Calculated properties

With GGA-PBEsol, we obtain for C15 Cr₂Zr an energy of formation of -0.04 eV per atom.

With GGA-PBEsol, we obtain for LiCaYPd2 [Pnma] an energy of formation of -0.58 eV per atom.

With r²SCAN, we obtain for ScTa3O6 [P-62m] an energy of formation of -2.90 eV per atom.

With r²SCAN, we obtain for La2(SeO3)3 [P-1] an energy of formation of -2.04 eV per atom. In the lab, La2(SeO3)3 (Pnma) shows a formation enthalpy of -2852.2 kJ/mol (298 K).

With r²SCAN+rVV10, we obtain for K₂Te₃ [Pnma, #62] an energy of formation of -0.86 eV per atom.

Calculations on CoRuPS [Pmn21] with r²SCAN yield an energy of formation of -0.43 eV per atom.

Calculations on LuIn2S4 [Imma] with r²SCAN+rVV10 yield an energy of formation of -1.22 eV per atom.

With HSE, we obtain for Pt3GeO8 [C2/m] an energy of formation of -0.79 eV per atom.

With r²SCAN, we obtain for SnCaSrSiO₄I₂ [P1̄, #2] an energy of formation of -2.48 eV per atom.

Calculations on CuCsO₂ [R3̄, #148] with r²SCAN+U yield an energy of formation of -0.88 eV per atom.

With r²SCAN, we obtain for Pd4S [P-421c] an energy of formation of -0.22 eV per atom. When Pd4S (P-421c) is measured, the formation enthalpy is -69.036 kJ/mol (298 K).

With r²SCAN, we obtain for InP₄N₆ [C2/m, #12] an energy of formation of -0.37 eV per atom.

Calculations on Au₅Si₃ [Cmmm, #65] with r²SCAN yield an energy of formation of 0.06 eV per atom.

With r²SCAN, we obtain for Cu5AgBe4 [P4mm] an energy of formation of -0.03 eV per atom.

Calculations on Ni₃Co₄Fe [I4/mmm, #139] with r²SCAN yield an energy of formation of -0.02 eV per atom.

With r²SCAN, we obtain for Al₂ZnSi₄P₂S [R3m, #160] an energy of formation of -0.46 eV per atom.

With r²SCAN+U, we obtain for Cu₄GeO₄ [P4₂/nmc, #137] an energy of formation of -0.88 eV per atom.

Calculations on ScKBr₄ [P2/c, #13] with HSE yield an energy of formation of -1.91 eV per atom.

Calculations on BaZn2N2 [I41/amd] with r²SCAN yield an energy of formation of -0.37 eV per atom.

Calculations on NiK₂H₄ [I4/mmm, #139] with r²SCAN yield an energy of formation of -0.26 eV per atom.

Calculations on BiSn₅Ir₆ [P31m, #157] with r²SCAN yield an energy of formation of -0.16 eV per atom.

With r²SCAN+rVV10, we obtain for α-PbF₂ an energy of formation of -2.59 eV per atom. Experimentally, PbF2 (Pnma) has a formation enthalpy of -676.97 kJ/mol (alpha, 298.15 K).

With r²SCAN+rVV10, we obtain for LaBN₂ [P2₁, #4] an energy of formation of -1.57 eV per atom.

With r²SCAN, we obtain for MgGa3ZrN5 [R3m] an energy of formation of -0.97 eV per atom.